Re2Cu8Al5 intermetallic [#164] by r²SCAN+rVV10 => spin polarisation of the current, negative for the minority spin 0.0 %, root-mean-square Fermi velocity 6.41 10⁵ m/s, lowest plasma frequency of any direction 4.11 eV, resistivity times mean free path 13.2 10⁻¹⁶ Ω m², resistivity times mean free path, along the best axis 11.7 10⁻¹⁶ Ω m², resistivity times mean free path, along the worst axis 17.8 10⁻¹⁶ Ω m²
potassium palladium hydride (KPd2H4) [#139] by r²SCAN+rVV10 => spin polarisation of the current, negative for the minority spin 0.0 %, root-mean-square Fermi velocity 7.42 10⁵ m/s, lowest plasma frequency of any direction 0.51 eV, resistivity times mean free path 19.9 10⁻¹⁶ Ω m², resistivity times mean free path, along the best axis 13.4 10⁻¹⁶ Ω m², resistivity times mean free path, along the worst axis 846.0 10⁻¹⁶ Ω m²
magnesium ruthenium boride (MgRuB2) [#62] by DFT (r2SCAN) => spin polarisation of the current, negative for the minority spin 0.0 %, lowest plasma frequency of any direction 1.56 eV, highest plasma frequency of any direction 3.09 eV, resistivity times mean free path 30.4 10⁻¹⁶ Ω m², resistivity times mean free path, along the best axis 19.8 10⁻¹⁶ Ω m², resistivity times mean free path, along the worst axis 58.2 10⁻¹⁶ Ω m²
potassium palladium boride (KPd3B) [#191] by DFT (r2SCAN) => spin polarisation of the current, negative for the minority spin 0.0 %, lowest plasma frequency of any direction 3.83 eV, highest plasma frequency of any direction 4.62 eV, resistivity times mean free path 21.9 10⁻¹⁶ Ω m², resistivity times mean free path, along the best axis 19.6 10⁻¹⁶ Ω m², resistivity times mean free path, along the worst axis 23.4 10⁻¹⁶ Ω m²
ordered Ta0.5Nb0.5Se3 [#11] by r²SCAN+rVV10 => spin polarisation of the current, negative for the minority spin 0.0 %, root-mean-square Fermi velocity 2.50 10⁵ m/s, lowest plasma frequency of any direction 0.76 eV, resistivity times mean free path 92.2 10⁻¹⁶ Ω m², resistivity times mean free path, along the best axis 50.6 10⁻¹⁶ Ω m², resistivity times mean free path, along the worst axis 174.3 10⁻¹⁶ Ω m²
barium platinum bismuth iodide (Ba3Pt2Bi2I) [#194] by r²SCAN+rVV10 => spin polarisation of the current, negative for the minority spin 0.0 %, root-mean-square Fermi velocity 4.94 10⁵ m/s, lowest plasma frequency of any direction 0.15 eV, resistivity times mean free path 49.8 10⁻¹⁶ Ω m², resistivity times mean free path, along the best axis 33.5 10⁻¹⁶ Ω m², highest plasma frequency of any direction 3.06 eV
C4O4Ti7 [#156] by r²SCAN+rVV10 => spin polarisation of the current, negative for the minority spin 0.0 %, root-mean-square Fermi velocity 3.85 10⁵ m/s, lowest plasma frequency of any direction 0.33 eV, resistivity times mean free path 15.7 10⁻¹⁶ Ω m², resistivity times mean free path, along the best axis 10.5 10⁻¹⁶ Ω m², highest plasma frequency of any direction 4.42 eV
zirconium telluride (Zr5Te4) [#87] by r²SCAN+rVV10 => spin polarisation of the current, negative for the minority spin 0.0 %, root-mean-square Fermi velocity 3.04 10⁵ m/s, lowest plasma frequency of any direction 2.42 eV, resistivity times mean free path 25.1 10⁻¹⁶ Ω m², resistivity times mean free path, along the best axis 24.6 10⁻¹⁶ Ω m², resistivity times mean free path, along the worst axis 26.3 10⁻¹⁶ Ω m²